Simulation summary

According to r2SCAN+rVV10, tetrakis(dimethylamido)hafnium adsorbed on a full inhibitor layer of butyltrihydroxysilane (bound by Si(nBu)(OH)3 + NH2* → SiC4H11O3* + NH3; 3.4 per nm²) on amorphous Si3N4 with 4.3 NH2 and 4.3 NH per 100 Å² of surface (1.16 nm² supercell) (remark: one patch of a glass that a learned potential made; the slab has a lower form) has a d_min(Hf_molecule–H_inhibitor) of 2.98 angstrom, a height of the precursor's Hf relative to the undisturbed layer's topmost non-H atom of 1.5 angstrom and a Bader charge of the adsorbate of 0.02 e. According to RPBE, B2 Mo3 (#127) has a length of lattice vector a of 6.0544 angstrom and a length of lattice vector c of 3.1676 angstrom. In the lab, it shows a = 6.002, c = 3.146 Å (D5a, tetragonal). At the PBE0-D3(BJ) level, the gas-phase reaction SnMe4 + H2O → SnMe3(OH) + CH4 (remark: not checked against measurements) shows an enthalpy of reaction at 298 K of -47.4 kJ/mol and a reaction entropy at 298 K and 1 bar of 14 J/(mol K). According to r2SCAN-D4/SMD//B3LYP-D4 with no outer waters, the aqueous conversion of [Cu(H3SiO4)(OH)(H2O)3] (square pyramidal, doublet, ligand bound by 1 O, protonated at O ×3) to [Cu(H3SiO4)(OH)(H2O)2] (square planar, doublet, ligand bound by 1 O, protonated at O ×3) (balanced by liquid water; ligand, in any protonation state: silicate) (remark: not checked against measurements) has a ΔG⦵ at 25 °C of 6.5 kJ/mol. According to GGA-PBEsol, Ir_2 on clean Si(100)-p(2×2) with buckled dimers (lowest-energy motif found, surface reactions not excluded) (remark: the same calculation in r2SCAN+rVV10 missed its lab check; an atom lies within the surface; may include a change of the surface itself; it reacts with the surface, and a lower structure may well be missing) has an Eb = [n E_adatom/slab − E_cluster/slab − (n − 1) E_slab]/n of 0.56 eV. According to DLPNO-CCSD(T)/CBS//B3LYP-D4 plus ωB97M-V/SMD solvation, Si-O hydrolysis by H2O (aqueous, HSQ cluster model SiH3-OSiH3) (pure water, 3 explicit water molecules added, via the associative pathway) (remark: this method missed its lab check; the change with temperature is unreliable) has a log₁₀(k_TST/s⁻¹) per bond (pure H₂O, 80 °C) of -3.6 and a log₁₀(k_TST/s⁻¹) per bond (pure H₂O, 160 °C) of -2.1. According to r2SCAN+rVV10 with HSE06 band edges, a substitutional ruthenium impurity at the indium site (Ru_{In}) in ZB InP (remark: a charge may not be stable) has a minimum stable charge state of -1 e. According to r2SCAN on r2SCAN+rVV10 geometries, an N atom (bonded to N and 2 C) of gaseous 1,1-dimethylhydrazine (Me2NNH2) (isolated molecular species) has a N Bader charge (ground state) of -0.75 e and a QTAIM charge of N in the presence of the core hole, including the hole's charge of -0.82 e. At the r²SCAN level, an O atom (bonded to 4 In; 2.68 Å from the defect) at interstitial H (charge -1; as H on metal; nearest metals Zn at 1.7 Å, In at 1.8 Å, Zn at 2.8 Å, In at 2.8 Å and Ga at 2.9 Å) in glassy InGaZnO4 (remark: such values missed their lab check; a learned potential made the glass; usually not the lowest form at this charge) shows an oxygen-17 quadrupolar coupling C_Q of 2.98 MHz and an electric field gradient asymmetry parameter of 0.73. At the ωB97X-D3(BJ) level, the reactant complex of the gas-phase reaction Hf(N(CH3)2)4 + Si(NH2)4 → Hf(NHSi(NH2)3)(N(CH3)2)3 + HN(CH3)2 (singlet; second reactant: a molecular model of an amino group; surface modeled: silicon nitride) shows a H-N bond distance (bond that forms during the reaction) of 2.68 angstrom and a Mayer bond index of the H-N bond that the reaction creates of 0.00. At the transition-state theory on rev-vdW-DF2//r2SCAN+rVV10 level, the etch step (*O)2SiF(OH) + HF(g) + NH3(g) → (*O)2SiF2 + H2O(g) + NH3(g) (HF replacing OH, with NH3 as the proton's relay) on SiO2(0001) (α-quartz, 9.7 geminal SiOH/nm²) (1.44 nm² surface cell) (remark: r2SCAN+rVV10 missed its lab check on barriers; a higher saddle may lie on the way; a lower adsorbed state, with the proton already passed, may exist; a proton is already shared or passed in the adsorbed state; the products lie above the transition state; the saddle covers only a later part of the step; the saddle may be that of another motion) shows a log base 10 of the per-second reaction rate constant of the adsorbed species at 25 °C of 1.1, a log base 10 of the per-second reaction rate constant of the adsorbed species at 250 °C of 6.8 and a log base 10 of the per-second reaction rate constant of the adsorbed species at 600 °C of 9.8. According to rev-vdW-DF2, Al(N(CH3)2)Cl* → AlCl* + N(CH3)2* on the Al-terminated Al3Ti(110) surface has an Al–N distance in the transition state, breaking bond of 3.02 angstrom, a transition-state imaginary-mode wavenumber with immobile slab atoms, sign dropped of 142 cm-1, a Q_ads^TS (Bader, net) of -0.99 e and a ΔE_ZPE‡ for the forward reaction of -0.04 eV. According to LDA, Be-doped rock-salt MgO (1 Be replacing Mg in 16 formula units) ((001) film clamped to the lattice of TiN, space group Cm, pseudocubic axes a ≤ b, single domain at 0 K and fixed strain) (remark: not checked against measurements; r2SCAN+rVV10 missed a lab check of how strain shifts anatase's soft mode; r2SCAN+rVV10 misses the rise in permittivity seen in real (Be,Mg)O films) has an induced OOP polarization at 1 MV/cm (dielectrically softer sense) of 0.76 μC cm⁻² and an out-of-plane Wst at 1 MV/cm (softer field polarity) of 0.38 J/cm³. At the r2SCAN+rVV10 level, a Cl atom (bonded to Ta; Cl-Ta 2.36 Å) of intact adsorbed TaCl5 on clean CoSi2(111) surface with Si–Co–Si trilayer termination (surface concentration Γ = 0.91 nm⁻²) (remark: at best metastable, as a reacted form is lower) shows a Δz above the uppermost heavy atom of the adsorbate-free surface of 4.4 angstrom. At the scalar-relativistic Hartree-Fock level, an isolated pair of neutral Ti and Sr atoms (lowest electronic state found, head-on collision, by centre-of-mass energy) (remark: not checked against measurements) shows a r_min at 3000 eV of 0.3894 angstrom. At the r²SCAN level, an In atom (neighbours O at 2.09, 2.13, 2.19, 2.20, 2.23 and 2.29 Å; nearest metal Zn at 2.99 Å; 5.05 Å from the defect) at an O vacancy (charge +1; the missing O was bonded to 1 Ga and 2 Zn; nearest metals Ga at 1.9 Å, Zn at 2.1 Å, Zn at 2.5 Å, Zn at 3.2 Å and Ga at 3.3 Å) in a-In–Ga–Zn–O with cation ratio In:Ga:Zn = 1:1:2 (remark: a learned potential made the glass; this form is never the stable one in HSE06) shows a l = 0 component of the spin population in the atom's PAW augmentation sphere of 0.003 electrons, a p spin population ρp inside the atom's PAW sphere of 0.002 electrons and a d spin density integrated over the atom's PAW sphere of 0.001 electrons. According to r²SCAN, wz-AlN with Zr and compensating vacancies on 6.25% and 2.08% of the cation lattice sites, respectively ((0001) film, -3% epitaxial strain, one Al44Zr3N48 SQS supercell) (remark: not checked against measurements) has a piezoelectrically stiffened longitudinal sound velocity along the c axis of 10.51 km/s. At the r2SCAN + transition-state theory with r2SCAN vibrations level, the Lu adatom on Al-terminated L12 Al3Lu(110) (unreconstructed, termination with the lowest surface energy) (remark: this method missed its lab check on pure metals' adatoms; its lowest form is Lu on Al's site plus Al adatom; a lower path may exist; uses lower magnetic states in which it wasn't relaxed; this ideal face wouldn't be stable in equilibrium) shows a log10[Dd (cm²/s)] along [001] at T = 300 °C of -10.9, a decimal logarithm of the thickness-weighted surface mass diffusivity δD in cm³/s at 100 °C, [001] direction, in the stoichiometric crystal of -34.0, a decimal logarithm of the thickness-weighted surface mass diffusivity δD in cm³/s at 300 °C, [001] direction, in the stoichiometric crystal of -25.0 and a decimal logarithm of the thickness-weighted surface mass diffusivity δD in cm³/s at 400 °C, [001] direction, in the stoichiometric crystal of -22.5. According to RPBE, the jump of one host Mo atom into a neighboring Mo vacancy in Al8Mo3 (C2/m) (3.63 Å jump with fractional vector 0, -1, 0, from the 4i Mo site to an equivalent one, cell with β = 101°) (remark: not checked against measurements) has a migration barrier of 5.76 eV. At the r²SCAN level, an O atom (bonded to 3 In and 1 Ga at 1.85 to 2.34 Å) in a-In–Ga–Zn–O with cation ratio In:Ga:Zn = 4:1:1 (defect-free quenched configuration #1) (remark: such values missed their lab check; a learned potential made the glass) shows an oxygen-17 quadrupolar coupling C_Q of -2.51 MHz and an electric field gradient asymmetry parameter of 0.76. At the optB88-vdW//rev-vdW-DF2 level, the elementary step AlCl3* + * → AlCl2* + Cl* on Mo(321) (remark: this method puts whole depositions too far uphill) shows an energy change of the surface reaction, each species adsorbed on its own of -0.69 eV. According to r2SCAN on rescaled PBEsol geometries, a freestanding [100]-oriented nanowire, 0.45 nm in diameter, of Al1 Co1 (#221) (4 atoms per unit cell, composition Al2Co2) (remark: not checked against measurements) has an energy ΔE above the bulk crystalline phase (T = 0 K) of 1.723 eV atom⁻¹ and an energy relative to bulk, normalised to the nominal surface area (T = 0 K) of 2.77 J/m². At the PBEsol on r2SCAN geometries level, slip by 1/6[11-2] on the (111) plane in Pt (#225) (3% tensile strain normal to the plane, including the work done against the constant normal stress) (remark: not checked against measurements; the energy rises all the way to the end) shows an unstable stacking-fault energy, relaxed only along the normal of 250 mJ/m². According to rev-vdW-DF2, gaseous Zn2(C10H24N3O)2(Et)2 (C10H24N3O has SMILES CN(C)CC([O-])(CN(C)C)CN(C)C) (from the crystal with space group P-1, 1 formula unit per primitive cell) has a dipole moment μ of 0.00 D, a lowest harmonic vibrational frequency of 22 cm-1, a d_avg(Zn–O) of 2.045 angstrom, a d_avg(Zn–C) of 1.979 angstrom and a d_avg(Zn–N) of 2.230 angstrom.